Calculations on the (110) surface of Hf2MnIr in P4/mmm (4.5 Å film) with PBEsol+SOC (remark: doubtful: it includes the strain energy of another functional's geometry) yield a surface formation energy of 2.18 J/m^2.
With PBEsol+D3, we obtain for the (110) surface of NaAgC2 in P4/mmm (7.9 Å film) (remark: doubtful: it includes the strain energy of another functional's geometry) a surface formation energy of 0.41 J/m^2.
Calculations on the (10-10) face of hexagonal Zr2MoB6 in No. 191 (9.3 Å film) with HSE06 hybrid DFT (remark: doubtful: it includes the strain energy of another functional's geometry) yield a surface formation energy of 2.89 J/m^2.
With HSE06 hybrid DFT, we obtain for the (1 0 0) face of tetragonal WSi2C3 in No. 119 (4.7 Å film) (remark: doubtful: it includes the strain energy of another functional's geometry) a surface formation energy of 1.83 J/m^2.
With EAM (force field), we obtain for the (110) surface of Ag9Cu in P4/m (4.5 Å film) a surface formation energy of 1.09 J/m^2.
Calculations on the (100) surface of PtZn3 in I4/mmm (7.6 Å film) with r2SCAN meta-GGA yield a surface formation energy of 1.34 J/m^2.
Calculations on the (0 1 0) face of monoclinic La2WMoC3 in No. 8 (5.1 Å film) with DFT (PBEsol) yield a surface formation energy of 1.78 J/m^2.
With DFT (PBEsol), we obtain for the (010) surface of Ga5NPAs3 in Cm (3.8 Å film) a surface formation energy of 0.52 J/m^2.
With DFT (PBEsol), we obtain for the (0 1 0) face of monoclinic ordered InAs0.4Sb0.6 in No. 8 (4.5 Å film) a surface formation energy of 0.39 J/m^2.
With HSE06 hybrid DFT, we obtain for the (1 1 0) face of orthorhombic Sr2OTe in No. 63 (8.1 Å film) a surface formation energy of 0.57 J/m^2.
With SOGGA, we obtain for the (10-10) surface of YbZnSn in P63mc (8.0 Å film) (remark: doubtful: it includes the strain energy of another functional's geometry) a surface formation energy of 1.44 J/m^2.
With r²SCAN+SOC, we obtain for the (1 0 1) face of tetragonal Ir3Si in No. 140 (8.7 Å film) (remark: doubtful: it includes the strain energy of another functional's geometry) a surface formation energy of 2.39 J/m^2.